{"formula": "VAuAl", "sg": "P63/mmc", "xc": "PBEsol", "remark": "not the ground state", "electronic DOS in a window of about ±0.2 eV centered on the Fermi energy [states/eV per atom]": 1.095, "near-EF spin polarization [%]": 27.86, "Hill shear modulus [GPa]": 64.39, "Hill Young's modulus EH [GPa]": 168.3, "stiffness matrix element C11 [GPa]": 257.6, "stiffness matrix element C12 [GPa]": 114.3}
{"formula": "3R-NbS₂", "xc": "vdW-DF3-opt2", "electronic DOS in a window of about ±0.2 eV centered on the Fermi energy [states/eV per atom]": 0.936, "mean Fermi velocity ⟨vF⟩ [10⁵ m/s]": 2.283}
{"formula": "ZrPt₂Ag", "sg": "P4/mmm", "xc": "PBEsol", "electronic DOS in a window of about ±0.2 eV centered on the Fermi energy [states/eV per atom]": 0.285, "mean Fermi velocity ⟨vF⟩ [10⁵ m/s]": 6.678, "Hill shear modulus [GPa]": 65.61, "Hill Young's modulus EH [GPa]": 176.9, "stiffness matrix element C11 [GPa]": 242.4, "stiffness matrix element C12 [GPa]": 201.4}
{"formula": "NbPt₄", "sg": "I4/m", "xc": "HSE06", "electronic DOS in a window of about ±0.2 eV centered on the Fermi energy [states/eV per atom]": 0.714, "Hill shear modulus [GPa]": 91.74, "Hill Young's modulus EH [GPa]": 247.5, "stiffness matrix element C11 [GPa]": 380.7, "stiffness matrix element C12 [GPa]": 205.7, "stiffness matrix element C13 [GPa]": 226.6}